triclinic PdCoPt₆Fe₈ (P1̄, #2); hybrid DFT (HSE06); net magnetization: 1.95 μB per atom
cubic SnNiRh₂ (110) (Fm3̄m, #225), 8.6 Å thick film; DFT (PBEsol); net magnetization: 0.30 μB per atom